DFT results

Within HSE06 on r²SCAN geometries, an O atom (bonded to 3 In; 3.95 Å from the defect) at interstitial H (charge +1; as a hydroxyl; nearest metals Zn at 2.5 Å, In at 2.7 Å, Ga at 3.2 Å, Ga at 3.4 Å and Zn at 3.5 Å) in amorphous InGaZnO4 of low density (5.24 g/cm³) (remark: such values missed their lab check; a learned potential made the glass) is found to have a ¹⁷O QCC (C_Q) of 4.96 MHz.